Simulation summary

At the PBE+D4 level, AlInGa₂P₄ in No. 156 (10% unlike-species pairs, P3m1 ordering) (remark: doubtful: it includes the strain energy of another functional's geometry) shows an energy relative to the P3m1 order with 40% unlike pairs of -2.307 meV/atom.
According to LDA, Sn₂S₂SeTe in No. 156 (20% unlike-species pairs, P3m1 ordering) (remark: doubtful: it includes the strain energy of another functional's geometry) has an energy relative to the P3m1 order with 40% unlike pairs of -1.706 meV/atom.
According to LDA, Ga₂TeSe in No. 156 (10% unlike-species pairs, P3m1 ordering) (remark: doubtful: it includes the strain energy of another functional's geometry) has an energy relative to the P3m1 order with 40% unlike pairs of 0.514 meV/atom.
At the PBE+D3(BJ) level, AlGaIn₂N₄ in No. 156 (30% unlike-species pairs, P3m1 ordering) (remark: doubtful: it includes the strain energy of another functional's geometry) shows an energy relative to the P3m1 order with 40% unlike pairs of -0.244 meV/atom.